LDA run on hexagonal SnCu3 [P63/mmc], Pd(Cu), 1 out of 18 finished: N(E) within ~0.4 eV of E_F = 0.279 states/eV per atom
HSEsol run on monoclinic CdSr2TeO6 (010) [C2/m], film 5.7 angstroms in thickness finished: E_vac − E_CBM = 4.14 eV
PBEsol+D3(BJ) run on tetragonal GaZn2LiO4 [I-42m], neutral Li(Zn), 32-atom supercell (remark: doubtful) finished: cell spin magnetic moment = 0.427 μB, highest spin magnetic moment among all atomic sites = 0.044 μB
PBEsol run on hexagonal Ga3RhTi2 [P63/mmc] finished: N(E) within ~0.4 eV of E_F = 0.589 states/eV per atom
r²SCAN+D3(BJ)-ATM run on hexagonal Y4SnC2Bi (11-20) [P-6m2], film 5.4 angstroms in thickness (remark: doubtful: it includes the strain energy of another functional's geometry) finished: surface energy γ = 1.43 J/m2
PET-MAD-S 1.6 (machine-learned potential) run on AgPdAuSn4 [P2/m] finished: E_f = -0.14 eV atom⁻¹
r²SCAN+D3(BJ) run on monoclinic Sb2OSTe [C2/m] finished: hole effective mass (harmonic mean over directions) = 0.327 m_0, modulus of rigidity (Hill average) = 17.13 GPa, Young's modulus (Voigt–Reuss–Hill average) = 42.27 GPa, Hill-averaged Poisson ratio = 0.234
MACE-MPA-0 (machine-learned potential) run on tetragonal InRh2Pu2 [P4/mbm] finished: average volume per atom = 21.3 Å^3/atom